First-principles data

We ran PET-MAD-S 1.6+D3(BJ) (machine-learned potential) on CaThBr6 (space group C2/m) and found that its modulus of rigidity (Hill average) is 9.34 GPa, its Young's modulus (Voigt–Reuss–Hill average) is 23.39 GPa, its highest zone-center phonon frequency of the computed cell is 221.1 cm-1 and its polycrystalline Poisson's ratio ν (Hill average) is 0.252. When cubic MgScCu4 (space group F-43m) (+1% uniaxial strain along [111]) is calculated with r2SCAN, the softest optical mode frequency at q = 0 (negative if unstable) is 118.2 cm-1. When W2VMoC4 (space group R3m) is calculated with r2SCAN, the density of states within about 0.2 eV of the Fermi energy is 0.547 states/eV per atom. We ran r2SCAN on rhombohedral PbHg3ZnS5 (space group R3m) and found that its volume per atom is 26 Å3/atom. When tetragonal Zr2PdNiZn2In2 (space group P-4m2) is calculated with LDA, the volume per atom is 16 Å3/atom. We ran PET-OMAD-S (machine-learned potential) on SiGe9 (space group I-4m2) (-0.8% uniaxial strain along [110]) and found that its volume per atom is 22 Å3/atom. When trigonal HgZn3S2Te2 (space group P3m1) is calculated with SG4, the volume per atom is 25 Å3/atom. When monoclinic LiCuP2 (space group C2/m) is calculated with HSE06, the calculated minimum direct band gap is 2.202 eV. We ran r2SCAN+SOC on Au2ZnSiS2Te2 (space group C2) and found that its direction-averaged hole mass m_h (harmonic mean) is 0.738 m0. We ran rigid-ion Morse (force field) on tetragonal rutile SnO2 (+3.6% biaxial strain in the (110) plane, other dimensions held) and found that its strain energy is 48.20 meV per atom and its mean biaxial stress (tension positive) is 16.32 GPa. When SrAg2PbS4 (space group I-42m) (+1.5% uniaxial strain along [100]) is calculated with AM05, the calculated band gap E_g is 0.0 eV. When tetragonal Hf4ZrN4 (space group I4/m) is calculated with r2SCAN, the volume per atom is 13 Å3/atom. We ran PBEsol+SOC on tetragonal Nb10MnRe (space group I4/mmm) and found that its density of states within about 0.4 eV of the Fermi energy is 0.986 states/eV per atom. We ran r2SCAN on orthorhombic BaZnO2 (space group Cmcm) and found that its static dielectric constant is 17. When monoclinic Na2NiZnO4 (space group P2/m) is calculated with HSE06 (remark: doubtful), the calculated minimum direct band gap is 1.382 eV. When tetragonal RhPt (space group P4/nmm) is calculated with MS1, the volume per atom is 14 Å3/atom.